elemental silicon, complex formed by a chlorine interstitial defect and substitutional sulfur (Clᵢ–S_Si), in the q = +1 charge state; r²SCAN (remark: such values missed their lab check; one k-point can split like atoms by about 0.3 eV; the frozen core may make Si's shifts 10 to 20% too large); Si 2p binding-energy shift from the defect-free crystal in the initial-state approximation (average of 2 atoms 2.4 Å from the defect center) 1.10 eV; initial-state chemical shift of the silicon 2p binding energy for one atom 2.5 Å from the centre of the defect, referenced to the perfect lattice 1.06 eV; initial-state chemical shift of the silicon 2p binding energy for one atom 3.3 Å from the centre of the defect, referenced to the perfect lattice 0.56 eV; initial-state chemical shift of the silicon 2p binding energy for one atom 3.7 Å from the centre of the defect, referenced to the perfect lattice 0.46 eV; Si 2p binding-energy shift from the defect-free crystal in the initial-state approximation (average of 2 atoms 3.8 Å from the defect center) 0.46 eV; initial-state Si 2p core-level binding energy shift relative to the pristine crystal, averaged over 2 atoms at 3.9 Å from the defect center (lower value of 2 inequivalent site types at that distance) 0.20 eV